First-principles data

At the r²SCAN level, monoclinic HfTi₂Ni₃PdAs₄ [Pm] shows a mean Bader charge on hafnium atoms of 1.71 e, a mean Bader charge on titanium atoms of 1.43 e, a mean Bader charge on nickel atoms of -0.15 e, a mean Bader charge on palladium atoms of -0.60 e and a mean Bader charge on arsenic atoms of -0.88 e.
According to r²SCAN, Ti2W5 [R-3m] has a mean Bader charge on titanium atoms of 1.23 e and a mean Bader charge on tungsten atoms of -0.49 e.
At the r²SCAN level, orthorhombic Ca₅Al₂N₄ [Cmce] shows a mean Bader charge on calcium atoms of 1.40 e, a mean Bader charge on aluminum atoms of 1.15 e and a mean Bader charge on nitrogen atoms of -2.22 e.
At the r2SCAN+rVV10 level, monoclinic PbCdInCl₅ [C2/c] shows a mean Bader charge on lead atoms of 1.35 e, a mean Bader charge on cadmium atoms of 1.18 e, a mean Bader charge on indium atoms of 0.82 e and a mean Bader charge on chlorine atoms of -0.67 e.